Compound; Space group; System; Theory; Remark; Result; experiment
HfZrTiN3; Imm2; -; PBEsol; -; ΔEf -1.9 eV/atom; -
low-cristobalite gallium phosphate; -; (110) face, slab thickness = 5.0 Å; PBE; -; ionization energy 8.1 eV; -
hexagonal InCuGa2O4; P-6m2; Al incorporated on the Ga sublattice, substituted fraction x = 1/8; PBEsol; -; substitutional energy -2.8 eV; -
monoclinic SbAsO5; C2/c; -; PBE; -; electron effective mass m* 0.45 m0; -
orthorhombic titanium dioxide (TiO2); Pnma; (001) face, slab thickness = 4.5 Å; PBE; doubtful: it includes the strain energy of another functional's geometry; specific surface energy 0.6 J/m2; TiO2 (rutile, P42/mnm): mean surface energy = 2.2 J/m² (anhydrous surface)
orthorhombic HfSnO4; Cmmm; (010) face, slab thickness = 13.7 Å; SevenNet-l3i5 (machine-learned potential); -; specific surface energy 1.1 J/m2; -
trigonal Au2CuSn3; P-3m1; -; r²SCAN; -; density of states N(E) averaged over approximately EF ± 0.4 eV 0.313 states/eV per atom; -
triclinic HgZnSnSe3S; P1; -; HSE06; doubtful: it includes the strain energy of another functional's geometry; formation energy referenced to the I-4 phases of HgZnSnS4 and HgZnSnSe4 2.058 meV atom⁻¹; -